At the r²SCAN ΔSCF on r²SCAN+rVV10 geometries level, a Co atom (in C6H5CoO; bonded to 6 C, and to 4 Cu of the surface) of the adsorbed product of the step CoCp(CO)2 → Co(C5H5)(CO)* + CO* on bare Cu(100) slab (coverage 0.99 × 10¹⁴ cm⁻²) (remark: its lab check passed, but had no case like this; its calibration, in a metal, may not carry over; the product may have lower forms; less sure for a transition metal in a compound) shows a Co 2p3/2 binding energy (referenced to the Fermi level, calibrated to one measured line) of 778.69 eV.
According to RPBE ΔSCF on r²SCAN+rVV10 geometries, a surface Co atom (bonded to 9 Co, and to N of the adsorbate; 0.1 Å above the adsorbate-free surface's top heavy atom) beside the adsorbed product of the step NH3 → NH2* + H* (NH3 dissociates at a bond to H) on bare Co(0001) slab (coverage 1.19 × 10¹⁴ cm⁻²) (remark: its calibration, in a metal, may not carry over; the product may have lower forms; about the mean of a spin-split line) has a Co 2p3/2 binding energy (referenced to the Fermi level, calibrated to one measured line) of 778.28 eV.
According to RPBE ΔSCF on r²SCAN+rVV10 geometries, a surface Co atom (bonded to H and 7 Si, and to C of the adsorbate; 0.4 Å below the adsorbate-free surface's top heavy atom) beside intact adsorbed NiCp2 on Si-terminated bare CoSi2(111) surface (outermost trilayer Si-Co-Si) (coverage 0.91 × 10¹⁴ cm⁻²) (remark: its lab check passed, but had no case like this; partly dissociated, with a bond stretched by over 18%; its calibration, in a metal, may not carry over) has a Co 2p3/2 binding energy (referenced to the Fermi level, calibrated to one measured line) of 778.50 eV.
According to RPBE ΔSCF on r²SCAN+rVV10 geometries, a Co atom (bonded to N and 3 C) of intact adsorbed Co(CO)3(NO) on bare Rh(111) slab (coverage 1.01 × 10¹⁴ cm⁻²) (remark: its lab check passed, but had no case like this; its calibration, in a metal, may not carry over; at best metastable, as a reacted form is lower; less sure for a transition metal in a compound) has a Co 2p3/2 binding energy (referenced to the Fermi level, calibrated to one measured line) of 779.11 eV.
According to r²SCAN ΔSCF on r²SCAN+rVV10 geometries, a Co atom (bonded to 5 C and Co; one of 2 alike) of intact adsorbed dicobalt hexacarbonyl tert-butylacetylene on bare monoclinic HfO2(-111) (coverage 0.76 per nm²) (remark: its lab check passed, but had no case like this; its calibration, in a metal, may not carry over; at best metastable, as a reacted form is lower; less sure for a transition metal in a compound) has an E_B(Co 2p3/2) (adsorbate-free surface E_vac = 0, calibrated to one experimental line) of 785.68 eV.
At the r²SCAN ΔSCF on r²SCAN+rVV10 geometries level, a Co atom (in C11H10Co2O5; bonded to 4 C, and to 2 Pt of the surface) of the adsorbed product of the step CCTBA → CO* + C11H10Co2O5* (CCTBA dissociates at its Co-C bond) on bare Pt(111) (coverage 0.94 per nm²) (remark: its lab check passed, but had no case like this; the program warned about the relaxation's electronic state; its calibration, in a metal, may not carry over; the product may have lower forms; less sure for a transition metal in a compound) shows a Co 2p3/2 binding energy (referenced to the Fermi level, calibrated to one measured line) of 778.89 eV.